At the GGA-PBEsol level, the point defect V_Ba[0] (13-fold site) in barium bismuth phosphide Ba5Bi2P (#2) (32 atoms per supercell) shows an electronic density of states near the Fermi level (within about 0.4 eV) of 0.447 states/eV per atom.